Simulation summary

4H-SiC(0001), with one OH on each top Si atom, ordered monolayer of the silanetriol C11H27NO3Si (O-H* + R-Si(OH)3 → O-Si(OH)2R* + H2O, R = 11-aminoundecyl), 3.49 molecules per nm², 2 per cell
functional: rev-vdW-DF2
remark: this kind of calculation missed its lab check; on the hexagonally stacked one of this polytype's two terraces; such tilts were far too large; the silanes aren't cross-linked
mean tilt of the tails from the surface normal: 49.5 degrees

YAl3N4 (space group Cm, No. 8), Pb on the Y site (PbY), alloy with ordered site occupancies
functional: DD-RSH-CAM
remark: this charge state isn't settled
distance from the Pb atom to its nearest neighbour, N (charge +1): 2.08 Å
displacement of the Pb atom from the lattice site (charge +1): 0.05 Å
distance from the Pb atom to its nearest neighbour, N (charge -1): 2.20 Å
displacement of the Pb atom from the lattice site (charge -1): 0.17 Å